low-density a-InGaZnO4 (ρ = 4.75 g/cm³), O atom (bonded to 1 In, 1 Ga and 1 Zn; 3.94 Å from the defect) at interstitial H (charge +1; as a hydroxyl; nearest metals Zn at 2.5 Å, In at 2.6 Å, Ga at 2.6 Å, Zn at 2.6 Å and Zn at 2.8 Å) | LAK on r²SCAN geometries (remark: such values missed their lab check; a learned potential made the glass; includes a lasting rearrangement of the glass) | ¹⁷O NMR quadrupolar coupling parameter C_Q: 4.00 MHz
gas-phase dissociative electron attachment e⁻ + InCp → In + Cp⁻ | r²SCAN-D4//ωB97X-D3(BJ) (remark: not checked against measurements) | thermodynamic threshold energy at 0 K: 1.43 eV
uncovered TiN(100) substrate, recoil ejection of N from the surface, kick along the outward normal to the N atom, which has 5 N-Ti bonds to the surface and is outermost, 0.71 nm² cell at 0 K, one trajectory after a recoil of 9.635 eV | r²SCAN molecular dynamics | magnetization integrated over the atomic spheres of the N at 4.76 fs: 0.00 μ_B | magnetization integrated over the atomic spheres of the N at 9.96 fs: 0.00 μ_B | magnetization integrated over the atomic spheres of the N at 14.99 fs: 0.00 μ_B | magnetization integrated over the atomic spheres of the N at 22.7 fs: 1.05 μ_B | magnetization integrated over the atomic spheres of the N at 33.5 fs: 1.45 μ_B | magnetization integrated over the atomic spheres of the N at 45.77 fs: 1.66 μ_B
beta-Si3N4, C_Si–Ge_Si, charge +1, C1 symmetry, local vibrational mode: the 2nd highest of 2 | HSE06 at r²SCAN's lattice | ω_harm: 1258 cm-1
NH2 on the (0001) surface of ruthenium precovered with 9.8 CH species per nm², 1.02 nm² cell | RPBE//rev-vdW-DF2 (remark: the same calculation in rev-vdW-DF2 missed its lab check on clean surfaces) | E_form using NH3 gas and H2 gas as references: -0.02 eV | ΔE_ads relative to the clean surface (positive = weaker adsorption): 0.16 eV
bare α-Al2O3(0001), Cl atom (in CH3Cl2Si; bonded to Si) of reacted SiMeCl3 (split into CH3Cl2Si (on Al and O) and Cl (on Al)), coverage 0.73 per nm² | r²SCAN on r²SCAN+rVV10 geometries (remark: other products may be lower) | Bader atomic charge q(Cl) in the electronic ground state: -0.74 e | Bader charge on Cl in the core-hole state, including the charge of the hole: 0.03 e | change in adsorbate Bader electron population from the ground state to the core-hole state (overestimates electron transfer): 0.12
cubic Ir3V (space group Pm-3m), r2SCAN structure | r2SCAN meta-GGA | ballistic conductance per unit area across the (001) plane: 0.714 ×10¹⁵ S/m² | ballistic conductance per unit area across the (110) plane: 0.689 ×10¹⁵ S/m² | ballistic conductance per unit area across the (111) plane: 0.704 ×10¹⁵ S/m²
surface-fluorinated β-Ga2O3(010), 11.6 F nm⁻², ligand transfer F* + SiCl4 → Cl* + SiFCl3, which hands Cl to a top Ga atom (originally bonded to 3 F and 2 O; already with 1 Cl in place of as many F), 1.37 nm² cell | r²SCAN+rVV10 (remark: the surface is metastable, as it has a lower form) | ZPE(TS) − ZPE(adsorbed state): -0.01 eV | change in zero-point energy from the separated reactants to the transition state: 0.01 eV | zero-point energy contribution to the adsorption energy prior to reaction: 0.02 eV | zero-point vibrational energy correction to the overall reaction energy, separated reactants to separated products: 0.01 eV
amorphous In-Ga-Zn oxide (In:Ga:Zn = 1:4:1), O atom (neighbours Ga at 1.82 Å (which has 3 O), Ga at 1.84 Å (4 O); 2.78 Å from the defect) at an O vacancy (charge 0; the missing O was bonded to 1 In and 2 Ga; nearest metals Ga at 1.6 Å, Ga at 1.7 Å, In at 2.0 Å, Ga at 3.0 Å and Ga at 3.3 Å) | HSE06 on r²SCAN geometries (remark: such values missed their lab check; a learned potential made the glass) | ¹⁷O NMR quadrupolar coupling parameter C_Q: 5.58 MHz | asymmetry parameter of the nuclear quadrupole interaction: 0.24
Si dangling bond (backed by one Ge, one O and one Si) with added SH near the interface of HfO2/SiO2 on Si0.75Ge0.25(001) strained to Si, 0.6 Å into the Si0.75Ge0.25 from interface 1, the upper (001) face of Si0.75Ge0.25 against SiO2 | HSE06 hybrid DFT (remark: one site in one model) | M_tot (spin) for charge state 0: 0.00 μ_B
wurtzite GaN (space group P6_3mc), O_N–F_i, charge +1, spin 1/2, about C1 symmetry, nucleus: N with 3 Ga at 1.89 to 1.95 Å, with the most spin | HSE06 hybrid DFT (remark: this charge is never the stable one) | smallest-magnitude principal value of the ¹⁴N hyperfine tensor: -6.78 MHz | intermediate-magnitude principal value of the ¹⁴N hyperfine tensor: -6.94 MHz | largest-magnitude principal component of the nitrogen-14 hyperfine interaction: 111 MHz | part of the ¹⁴N hyperfine constant a_iso due to core-electron spin polarization: -40.0 MHz
elementary step CH3NHC* + * → CH3NC* + H* on Co(0001) | optB88-vdW//rev-vdW-DF2 (remark: the same calculation in rev-vdW-DF2 missed its lab check) | activation energy from the adsorbed reactant: 1.21 eV
pristine Si(100) in the p(2×2) asymmetric-dimer structure, band of the N-C stretch of CH3 bonded to N (mixed with the rock of CH3 bonded to C; the lower in wavenumber of 2 such; 2 modes per cell) at the reacting site after the step Hf(NEtMe)4 → Hf(NEtMe)3* + NEtMe*, 1.2 nm² cell | r²SCAN+rVV10 (remark: the product may have lower forms) | ⟨d⟩ of the stretching bonds: 1.468 angstrom | Cartesian harmonic force constant k coupling the two atoms along their bond: 17.7 eV/Å² | relative weight of the specified vibration in the band: 31 %
Ag in place of one Ir atom 3.8 Å below the Ir(100) surface | rev-vdW-DF2 (remark: the real surface reconstructs, unlike this one) | height h of Ag above the top atoms of the bare surface: -3.75 angstrom | deviation of the silver atom from the regular lattice position: 0.02 angstrom | Ag–Ir nearest-neighbour distance: 2.77 angstrom | Bader effective charge of Ag: 0.13 e | largest host-lattice atomic displacement u_max: 0.05 angstrom
fluorine substituting for oxygen in amorphous indium gallium zinc oxide (In:Ga:Zn = 1:3:2), mean over sites | DD-PBE0 (remark: a learned potential made the glass; not checked against measurements; some of its traps are shallow in r2SCAN, and may ionise in a larger cell) | trap depth Ec − Et (+1/-1): 0.13 eV
Mg-substituted wurtzite GaN, 18.8% on cation sites, with 6.25% of N sites vacant to compensate, stress-free, one quasi-random Ga39Mg9N45 cell | HSE06 hybrid DFT (remark: not checked against measurements) | unit-cell edge length a: 3.245 angstrom | c lattice parameter: 5.221 angstrom
the reaction Me-amd* + HCOOH* → HMe-amd* + HCOO* on Ni(111), HMe-amd: N,N'-dimethylacetamidine, Me-amd: N,N'-dimethylacetamidinate | harmonic transition-state theory on r²SCAN+rVV10//rev-vdW-DF2 (remark: the same calculation in rev-vdW-DF2 missed its lab check on barriers) | log10(kf/s⁻¹) at 200 °C, per site at unit coverages: 7.7 | log10(kf/s⁻¹) at 300 °C, per site at unit coverages: 8.4 | log10(kf/s⁻¹) at 400 °C, per site at unit coverages: 8.9 | log10 of the reverse rate constant in s⁻¹ at 300 °C, per site at unit coverages: 5.9
(Zn, Si)-codoped w-AlN with Zn on 16.7% and Si on 16.7% of cation sites, (0001) film at +1% biaxial strain, one quasi-random Al32Zn8Si8N48 cell, single domain | GGA-PBEsol (remark: the same calculation in r2SCAN+rVV10 missed its lab check) | d33,eff of a clamped film along the film normal: 4.29 pm/V
oxygen vacancy in amorphous In–Zn–O (In:Zn = 5:1), mean over 3 sites with 4 In around the O site | HSE06 hybrid DFT (remark: a learned potential made the glass; probably too shallow; leaves out levels buried in the valence band; some of its traps are shallow in r2SCAN, and may ionise in a larger cell) | filled KS defect level referenced to the conduction-band minimum, charge 0: -0.44 eV
amorphous InGaZnO_x (In/Ga/Zn molar ratio 10/1/1), O atom (bonded to 4 In at 2.16 to 2.23 Å) (the lower in coupling of 2 such), defect-free, quenched sample 2 | r2SCAN meta-GGA (remark: such values missed their lab check; a learned potential made the glass; the sign means little, as η is near 1) | ¹⁷O NMR quadrupolar coupling parameter C_Q: -1.03 MHz | asymmetry parameter of the nuclear quadrupole interaction: 0.96
product complex of the gas-phase ligand exchange Nb((CH3)3CN)(N(CH3)2)3 + SiH2Cl2 → Nb((CH3)3CN)(N(CH3)2)2Cl + SiH2ClN(CH3)2, singlet | PW6B95-D3(BJ)//ωB97X-D3(BJ) (remark: not checked against measurements) | 298 K enthalpy referenced to the isolated reactants: -143.4 kJ mol⁻¹
monoclinic ZrO2 (space group P21/c), Re on Zr's site, net spin 1 μB at charge -2 and 0 μB at charge -3 | r2SCAN meta-GGA (remark: one charge is never the lowest (negative U); the spin is unsure; a lower electronic state was found; such values missed their lab check) | E_rel (q = -2, from the q = -3 geometry): 0.77 eV | E_rel (q = -3, from the q = -2 geometry): 1.03 eV
cubic BN (space group F-43m), in tension along [110], other stresses relaxed | r2SCAN meta-GGA | small-strain Young's modulus: 925 GPa
In+Ta co-substituted Hf0.5Zr0.5O2 with the tetragonal P42/nmc structure (cation-site fractions: 3.12% In, 3.12% Ta), stress-free, one quasi-random Hf15Zr15InTaO64 cell | r²SCAN+rVV10 | average Bader charge of In: 2.03 e | average Bader charge of Hf: 2.74 e | average Bader charge of Zr: 2.70 e | average Bader charge of Ta: 3.02 e | average Bader charge of O: -1.35 e
polar Pca2₁ phase of Hf0.5Zr0.5O2 with 6.25 cat.% Si, (001) film at -3% biaxial strain, one quasi-random Hf15Zr15Si2O64 cell | r²SCAN+rVV10 | crystallographic density: 8.266 g/cm3 | effective polar optical phonon frequency: 328 cm-1
a-HfO2/a-In2O3 heterojunction, interface 1 | HISS (remark: one small model of the interface; the same calculation in HSE06 missed its lab check) | VBO, E_VBM(a-In2O3) − E_VBM(a-HfO2): 0.32 eV | conduction band minimum of amorphous HfO2 relative to the conduction band minimum of amorphous In2O3: 3.08 eV
sphalerite-type ZnO with Be occupying 4.17% of the cation sublattice, stress-free, one quasi-random Zn46Be2O48 cell | GGA-PBEsol (remark: the same calculation in HSE06 missed its lab check) | calculated bandgap (counting any defect levels): 0.75 eV
SiI2OCH3 adsorbed on Si-terminated HfSi(210) (axes b < c < a) | rev-vdW-DF2 (remark: this method missed its lab check) | formation energy, gas references CH4, H2O, SiH4, HI and H2: -3.55 eV
(Sr, Sn)-codoped w-AlN with Sr on 12.5% and Sn on 12.5% of cation sites, stress-free, one quasi-random Al36Sr6Sn6N48 cell | r2SCAN meta-GGA | clamped static relative permittivity perpendicular to the c axis: 9.65 | εzz (static, z ∥ c) at constant strain: 10.75
ionization equilibrium [NbOF3(OH)(H2O)]⁻ ⇌ H⁺ + [NbOF3(OH)2]²⁻ in water | ωB97M-V/C-PCM//B3LYP-D4 with no outer waters and a literature proton hydration energy (remark: the same calculation in ωB97M-V/SMD missed its lab check) | acid ionization constant (pK_a) at 25 °C: 12.0
elementary step *CHCHC → *CCHC + *H on the Si/Ti-terminated (131) facet of TiSi2 (C54 structure, a < b < c) | harmonic transition-state theory on optB88-vdW//rev-vdW-DF2 (remark: the same calculation in rev-vdW-DF2 missed its lab check on barriers) | log10 k_fwd (s⁻¹) at 200 °C: 4.0 | log10 k_fwd (s⁻¹) at 300 °C: 5.6 | log10 k_fwd (s⁻¹) at 400 °C: 6.7 | log10 of the reverse rate constant in s⁻¹ at 300 °C, per site at unit coverages: 7.2
bixbyite In2O3 (space group Ia-3), Se_O, charge 0, atom: O with 4 In at 2.14 to 2.28 Å, 2.8 Å from the defect | HSE06 ΔSCF on r²SCAN geometries (remark: such values missed their lab check) | O 1s core-level shift relative to the perfect crystal: -0.32 eV